Rh₃In (100) surface (space group No. 59), 6.8 Å thick film by rMS-RPBEl (remark: doubtful: it includes the strain energy of another functional's geometry) => surface formation energy 1.46 J/m^2